SrCaSn₂O₆ [Pmn2₁], substitutional N impurity at the O site (site 4 of 4), 1 of 24 replaced; HSE06; theoretical largest E_g near the Fermi energy: 2.447 eV; theoretical energy of the lowest unoccupied state relative to the highest occupied state: 2.447 eV; total spin moment m_s of the cell: 1 Bohr magnetons; highest spin moment of any atom: 0.741 Bohr magnetons
InAlBSb₃ [Imm2], neutral In vacancy, 30-atom cell, chemical potentials of the pure elements; OFR2 (remark: doubtful: it includes the strain energy of another functional's geometry); energy of formation: 1.0 eV
Rb2CaCl2I2 [I4/mmm], (100) surface, 10.6 Å film; optB88-vdW; conduction band minimum below the vacuum level: 1.6 eV
TiIn [Pmma]; HSE06; mean density of states in a window of roughly ±0.2 eV centred on E_F: 0.667 states/eV per atom
SrLaTeSe [R3m]; PBEsol; formation enthalpy: -1.8 eV/atom
Au₂Zn₂In [I4/mmm]; PET-OMat-S (machine-learned potential); V/N: 19 Å³ per atom
CdGePAs [Cc], (010) surface, 12.4 Å film; LDA (remark: doubtful: it includes the strain energy of another functional's geometry); surface energy γ: 0.7 J/m²
MgLaIrSi₂ [I4̄m2], (1 0 0) facet, t_film = 6.2 Å; vdW-DF2; mean density of states in a window of roughly ±0.2 eV centred on E_F: 0.619 states/eV per atom
Cs₄Pb₄I₃Cl₉ [Pm]; PBEsol; electron effective mass: 0.84 m0
In₂Al₃BAs₆ [Cm], substitutional Si impurity at the In site (site 2 of 2), 1 of 6 replaced; PET-MAD-S 1.6 (machine-learned potential); substitution energy: 0.4 eV
9R-BaRuO3 [R-3m], H substituting for O (site 1 of 2), 1 in 18; r2SCAN; mean density of states in a window of roughly ±0.4 eV centred on E_F: 0.564 states/eV per atom
Ba₃YSb₃ [C2/c], substitutional Rb impurity at the Ba site (4-fold site), 1 of 12 replaced; HSE06; substitution energy: 2.1 eV